Zn$_5$Dy (P6/mmm) by r2SCAN, from the optical spectrum → plasma energy of the free electrons 5.33 eV